DFT results

Formula; Symmetry; System; Functional; Remark; Result
baddeleyite (zirconium dioxide); -; Ta hopping between interstitial positions, path: the lowest for long-range travel along one line, charge +2; r2SCAN; "a rival form or path lies close; the supercell may bias an open shell's anisotropy; not checked against measurements"; "lowest principal value of the saddle's elastic dipole less the ground state's orientation average (positive if it expands the crystal) -9.3 eV; middle principal value of the saddle's elastic dipole less the ground state's orientation average (positive if it expands the crystal) 5.6 eV; highest principal value of the saddle's elastic dipole less the ground state's orientation average (positive if it expands the crystal) 17.5 eV"
RhAl; Pm-3m; Ni migration by the vacancy mechanism, on Rh's site, paired with a vacancy of Rh; RPBE on r2SCAN geometries; "the same calculation in r2SCAN missed its lab check; an upper bound"; activation energy of diffusion at a fixed vacancy concentration 3.05 eV
ferroelectric Pca2_1 Hf0.5Zr0.5O2(001) film sandwiched between Ti-terminated TiN(111) electrodes under short-circuit conditions; -; 8 cation planes thick, ordered alloy, rock-salt TiN strained to fit the film, abrupt single-domain model, polarization counted from cubic fluorite, with W in place of all the outermost cations and 1 O added for each outermost cation at its top interface; spin-polarized r2SCAN+rVV10 on geometries relaxed without spin; not checked against measurements; energy difference between the polarities (polarized up minus down) -1.58 J/m²
O vacancy near the a-Al2O3/SnO(001) interface; -; 2.7 Å into the amorphous Al2O3 from interface 1, total charge 0, reaction: the O vacancy + H2 → 2 H on its cations; HSE06+D3(BJ) + transition-state theory with a kT/h prefactor; "one path at one site in one model; the products have a lower arrangement; not checked against measurements"; "log10 of the zero-point-corrected reverse rate per second (at 125 °C) -6.1; log10 of the zero-point-corrected reverse rate per second (at 400 °C) 1.9"
h-boron nitride; -; C atom occupying a N lattice site (C_{N}), at the experimental lattice parameters, charge state +1; r2SCAN; -; "Bader charge of B (mean over 3 atoms 1.5 Å from the defect's centre) 2.13 e; Bader charge of N (mean over 6 atoms 2.5 Å from the defect's centre) -2.18 e; Bader charge of B (mean over 3 atoms 2.9 Å from the defect's centre) 2.22 e; Bader charge of B (mean over 2 atoms 3.3 Å from the defect's centre) 2.22 e; Bader charge of N (one atom 3.6 Å from the defect's centre) -2.21 e"
tetragonal Ta4N5; I4/m, #87; interstitial Ca (Ca_{i}); r2SCAN; -; "Bader charge of Ca 1.28 e; magnetic moment of Ca 0 μB; relaxation volume 10.2 Å³; shortest Ca-N distance 2.26 Å"
gas-phase proton-transfer reaction Pt(CH3)2(CO)2 + HI → Pt(CH3)I(CO)2 + CH4; -; -; r2SCAN-D4//ωB97X-D3(BJ); the same calculation in ωB97M-V missed its lab check on transition metals' reaction enthalpies; reaction enthalpy at 298 K -132.7 kJ/mol
Hf(CH3)* + H* → Hf* + CH4* on Hf/N-terminated HfN(100); -; -; harmonic transition-state theory on RPBE//rev-vdW-DF2; "the saddle is only one stage's, and another may be higher; a lower minimum lies just before the saddle; DFT didn't follow the whole path"; "log10 of the forward rate constant in s⁻¹ (200 °C, per site at unit coverages) 2.4; log10 of the forward rate constant in s⁻¹ (300 °C, per site at unit coverages) 4.5; log10 of the forward rate constant in s⁻¹ (400 °C, per site at unit coverages) 5.9"